We ran r2SCAN meta-GGA on 1T-silicon ditelluride (on the lattice of AsTe2) and found that its ρλ along the c-axis is 9.431 10⁻¹⁶ Ω m².
We ran DFT (PBEsol) on bismuth oxyselenide [I4/mmm] (remark: without LO-TO splitting) and found that its highest phonon wavenumber at q = 0 (without LO–TO splitting) is 433 cm⁻¹.